## SrZrTeO6 (space group P312), (2-1-12) surface
DFT (r2SCAN) results
surface energy: 0.98 J/m2

## AsO2Tl (space group Cc, No. 9)
r²SCAN+rVV10 results
shear modulus: 9 GPa
Young's modulus: 25 GPa

## Bi5O12Ru2 (space group C2/m, No. 12)
r²SCAN+rVV10 results
remark: with spin-orbit coupling
energy above competing phases: 43 meV/atom

## TiGe2 (space group Cmcm), (010) surface
DFT (r2SCAN) results
remark: on the Ti side of (010), O next to Ti, H to Ge and Ti
barrier to splitting gaseous H2O in r2SCAN: 0.14 eV
barrier to splitting adsorbed H2O in r2SCAN: 0.88 eV
transition-state energy for splitting H2O in r2SCAN: 0.141 eV